Computed values

Crystal & Functional & Remark & Result \\
\hline
a-GeAsTe (atomic ratio Ge:As:Te = 25:24:51) & r2SCAN with HSE06's shift & a learned potential made the glass; this method failed a lab check: Tauc gap, between like materials & calculated E_Tauc 0.649 eV \\
a-Hf₁₄.₉Al₁₀.₃Zr₇.₁La₃.₂O₆₄.₄ & r2SCAN with HSE06's shift & a learned potential made the glass & calculated E_Tauc 5.46 eV; refractive index (633 nm) 2.012 \\
amorphous Si72Al28 oxynitride with 20% N & r2SCAN with HSE06's shift & a learned potential made the glass & calculated E_Tauc 5.99 eV; refractive index (633 nm) 1.636 \\
a-AgSbTeSe (atomic ratio Ag:Sb:Te:Se = 6:17:20:57) & r2SCAN with HSE06's shift & a learned potential made the glass; this method failed a lab check: Tauc gap, between like materials & calculated E_Tauc 0.753 eV \\
a-Ta₁₃.₉La₁₂.₉Ti₆.₃O₆₆.₈ & r2SCAN with HSE06's shift & a learned potential made the glass & calculated E_Tauc 4.63 eV; refractive index (633 nm) 2.109 \\
a-Hf₂₅.₅Ti₆.₄Al₁.₇O₆₆.₄ & r2SCAN with HSE06's shift & a learned potential made the glass & calculated E_Tauc 4.32 eV; refractive index (633 nm) 2.139 \\
a-Sn₂₂.₁Zn₈.₇Si₅.₄O₆₃.₈ & r2SCAN with HSE06's shift & a learned potential made the glass & calculated E_Tauc 2.60 eV; refractive index (633 nm) 1.965 \\
amorphous Hf54Zr40Al6 oxide & r2SCAN with HSE06's shift & a learned potential made the glass & calculated E_Tauc 5.24 eV; refractive index (633 nm) 2.118 \\